Formula  Space group  Method  Remark  Result
Al$_{2}$CO  I$\bar{4}$2d, no. 122  MACE-MPA-0 (machine-learned potential)  -  arithmetic mean of the Voigt and Reuss shear moduli 84.27 GPa; Hill-averaged Young's modulus 214.0 GPa; c$_{11}$ 211.8 GPa; c$_{12}$ 125.5 GPa; c$_{13}$ 111.9 GPa; c$_{33}$ 280.1 GPa
Nb4InSiC2  P-6m2  MACE-MPA-0 (machine-learned potential)  -  arithmetic mean of the Voigt and Reuss shear moduli 81.09 GPa; Hill-averaged Young's modulus 209.1 GPa; c$_{11}$ 258.8 GPa; c$_{12}$ 105.4 GPa; c$_{13}$ 125.0 GPa; c$_{33}$ 263.7 GPa
NiFeMn$_{2}$  Pmm2, no. 25  MEAM (force field)  -  arithmetic mean of the Voigt and Reuss shear moduli 47.46 GPa; Hill-averaged Young's modulus 129.2 GPa; polycrystalline Poisson's ratio ν (Hill average) 0.361; isotropic aggregate V$_{P}$ 5.279 km s⁻¹; isotropic aggregate V$_{S}$ 2.464 km s⁻¹; Debye temperature from elastic constants 361.6 K
AuMgSb  F$\bar{4}$3m, no. 216  PET-OMat-S (machine-learned potential)  -  arithmetic mean of the Voigt and Reuss shear moduli 16.66 GPa; Hill-averaged Young's modulus 45.90 GPa; c$_{11}$ 80.00 GPa; c$_{12}$ 53.50 GPa; c$_{44}$ 19.42 GPa; polycrystalline Poisson's ratio ν (Hill average) 0.377
AuIrCa  Imma, no. 74  PET-OMAD-S (machine-learned potential)  -  arithmetic mean of the Voigt and Reuss shear moduli 56.24 GPa; Hill-averaged Young's modulus 148.3 GPa; polycrystalline Poisson's ratio ν (Hill average) 0.318; isotropic aggregate V$_{P}$ 4.083 km s⁻¹; isotropic aggregate V$_{S}$ 2.108 km s⁻¹; Debye temperature from elastic constants 264.4 K
ScAl4N5  I-4m2  PET-OMat-S+D3(BJ) (machine-learned potential)  -  arithmetic mean of the Voigt and Reuss shear moduli 89.22 GPa; Hill-averaged Young's modulus 230.4 GPa; c$_{11}$ 355.6 GPa; c$_{12}$ 51.48 GPa; c$_{13}$ 143.6 GPa; c$_{33}$ 268.3 GPa
Rh$_{7}$Ti  Fm$\bar{3}$m, no. 225  GFN1-xTB (tight binding)  -  arithmetic mean of the Voigt and Reuss shear moduli 104.1 GPa; Hill-averaged Young's modulus 262.2 GPa; c$_{11}$ 288.9 GPa; c$_{12}$ 127.7 GPa; c$_{44}$ 123.6 GPa; polycrystalline Poisson's ratio ν (Hill average) 0.259
Ba4C3F  Pm-3m  SevenNet-0 (machine-learned potential)  doubtful: the cell is unstable against strain in DFT  arithmetic mean of the Voigt and Reuss shear moduli 18.07 GPa; Hill-averaged Young's modulus 47.98 GPa; c$_{11}$ 68.80 GPa; c$_{12}$ 35.30 GPa; c$_{44}$ 19.00 GPa; polycrystalline Poisson's ratio ν (Hill average) 0.328
AgCaPO$_{4}$  I$\bar{4}$, no. 82  MACE-MPA-0 (machine-learned potential)  -  arithmetic mean of the Voigt and Reuss shear moduli 11.28 GPa; Hill-averaged Young's modulus 31.65 GPa; c$_{11}$ 77.06 GPa; c$_{12}$ 48.03 GPa; c$_{13}$ 46.99 GPa; c$_{33}$ 57.96 GPa
ordered Ge$_{0.8}$Sn$_{0.2}$Te  R$\bar{3}$m, no. 166  PET-MAD-S 1.6 (machine-learned potential)  -  arithmetic mean of the Voigt and Reuss shear moduli 31.80 GPa; Hill-averaged Young's modulus 77.38 GPa; c$_{11}$ 86.42 GPa; c$_{12}$ 16.42 GPa; c$_{13}$ 33.35 GPa; c$_{33}$ 70.96 GPa
SnZnCuTi  Pmmm, no. 47  PET-OMAD-S (machine-learned potential)  -  arithmetic mean of the Voigt and Reuss shear moduli 57.58 GPa; Hill-averaged Young's modulus 147.1 GPa; polycrystalline Poisson's ratio ν (Hill average) 0.277; isotropic aggregate V$_{P}$ 4.865 km s⁻¹; isotropic aggregate V$_{S}$ 2.700 km s⁻¹; Debye temperature from elastic constants 358.9 K
AlSc$_{2}$N$_{3}$  P2/m, no. 10  PET-OMAD-S (machine-learned potential)  -  arithmetic mean of the Voigt and Reuss shear moduli 162.0 GPa; Hill-averaged Young's modulus 387.8 GPa; polycrystalline Poisson's ratio ν (Hill average) 0.197; isotropic aggregate V$_{P}$ 10.02 km s⁻¹; isotropic aggregate V$_{S}$ 6.159 km s⁻¹; Debye temperature from elastic constants 930.1 K
InCd$_{3}$La$_{6}$  Pmm2, no. 25  r2SCAN  -  arithmetic mean of the Voigt and Reuss shear moduli 9.25 GPa; Hill-averaged Young's modulus 25.79 GPa; polycrystalline Poisson's ratio ν (Hill average) 0.394; isotropic aggregate V$_{P}$ 2.812 km s⁻¹; isotropic aggregate V$_{S}$ 1.175 km s⁻¹; Debye temperature from elastic constants 124.8 K
Ga$_{2}$Al$_{2}$Cr  Fmmm, no. 69  HISS  -  arithmetic mean of the Voigt and Reuss shear moduli 79.57 GPa; Hill-averaged Young's modulus 191.8 GPa; maximum zone-centre phonon frequency ω$_{max}$ of the modelled cell 444.4 cm⁻¹; polycrystalline Poisson's ratio ν (Hill average) 0.205; isotropic aggregate V$_{P}$ 6.756 km s⁻¹; isotropic aggregate V$_{S}$ 4.116 km s⁻¹
SrAu2Sn2  I4/mmm  MACE-MPA-0 (machine-learned potential)  -  arithmetic mean of the Voigt and Reuss shear moduli 13.75 GPa; Hill-averaged Young's modulus 38.07 GPa; c$_{11}$ 66.86 GPa; c$_{12}$ 44.50 GPa; c$_{13}$ 50.11 GPa; c$_{33}$ 73.03 GPa
Cd$_{3}$BeMg$_{2}$Te$_{6}$  P3m1, no. 156  PET-OMat-S (machine-learned potential)  -  arithmetic mean of the Voigt and Reuss shear moduli 13.32 GPa; Hill-averaged Young's modulus 35.63 GPa; c$_{11}$ 54.42 GPa; c$_{12}$ 27.44 GPa; c$_{13}$ 24.61 GPa; c$_{33}$ 67.78 GPa
InBN$_{2}$  P$\bar{4}$m2, no. 115  PET-MAD-S 1.6+D3(BJ) (machine-learned potential)  -  arithmetic mean of the Voigt and Reuss shear moduli 101.4 GPa; Hill-averaged Young's modulus 264.6 GPa; c$_{11}$ 397.0 GPa; c$_{12}$ 72.22 GPa; c$_{13}$ 168.4 GPa; c$_{33}$ 455.1 GPa
CdAg$_{2}$GeTe$_{2}$Se$_{2}$  C2, no. 5  MACE-MPA-0 (machine-learned potential)  -  arithmetic mean of the Voigt and Reuss shear moduli 11.73 GPa; Hill-averaged Young's modulus 31.86 GPa; maximum zone-centre phonon frequency ω$_{max}$ of the modelled cell 213.3 cm⁻¹; mixing enthalpy with respect to I$\bar{4}$2m Ag$_{2}$CdGeTe$_{4}$ and I$\bar{4}$2m Ag$_{2}$CdGeSe$_{4}$ -1.414 meV/atom; polycrystalline Poisson's ratio ν (Hill average) 0.358; isotropic aggregate V$_{P}$ 3.086 km s⁻¹
BeLi$_{2}$GeSe$_{4}$  I$\bar{4}$, no. 82  PET-OMAD-S (machine-learned potential)  -  arithmetic mean of the Voigt and Reuss shear moduli 16.00 GPa; Hill-averaged Young's modulus 42.36 GPa; c$_{11}$ 58.31 GPa; c$_{12}$ 24.45 GPa; c$_{13}$ 36.48 GPa; c$_{33}$ 50.36 GPa
MgZn2WN4  I-42m  PET-OMat-S (machine-learned potential)  -  arithmetic mean of the Voigt and Reuss shear moduli 59.92 GPa; Hill-averaged Young's modulus 156.1 GPa; c$_{11}$ 191.6 GPa; c$_{12}$ 102.7 GPa; c$_{13}$ 106.0 GPa; c$_{33}$ 172.9 GPa
BiIn$_{6}$Ba$_{2}$Sb  Amm2, no. 38  PET-OMat-S (machine-learned potential)  doubtful: it relaxed to a cell whose proportions differ from the given one's by over 8%  arithmetic mean of the Voigt and Reuss shear moduli 3.61 GPa; Hill-averaged Young's modulus 10.42 GPa; maximum zone-centre phonon frequency ω$_{max}$ of the modelled cell 129.5 cm⁻¹; mixing enthalpy with respect to I4mm BaIn$_{3}$Bi and I4mm BaIn$_{3}$Sb -0.203 meV/atom; polycrystalline Poisson's ratio ν (Hill average) 0.442; isotropic aggregate V$_{P}$ 2.341 km s⁻¹
ordered AlAs$_{0.75}$Sb$_{0.25}$  Pmm2, no. 25  PBEsol  -  arithmetic mean of the Voigt and Reuss shear moduli 36.16 GPa; Hill-averaged Young's modulus 91.85 GPa; polycrystalline Poisson's ratio ν (Hill average) 0.270; empirically estimated Vickers hardness 5.460 GPa; isotropic aggregate V$_{P}$ 5.449 km s⁻¹
PdCuSb2  P-3m1  SevenNet-l3i5 (machine-learned potential)  -  arithmetic mean of the Voigt and Reuss shear moduli 25.89 GPa; Hill-averaged Young's modulus 70.99 GPa; c$_{11}$ 120.4 GPa; c$_{12}$ 83.24 GPa; c$_{13}$ 69.70 GPa; c$_{33}$ 139.0 GPa
Ni$_{7}$Li  Fm$\bar{3}$m, no. 225  PET-OMat-S (machine-learned potential)  -  arithmetic mean of the Voigt and Reuss shear moduli 84.72 GPa; Hill-averaged Young's modulus 218.1 GPa; c$_{11}$ 232.6 GPa; c$_{12}$ 139.8 GPa; c$_{44}$ 126.7 GPa; polycrystalline Poisson's ratio ν (Hill average) 0.287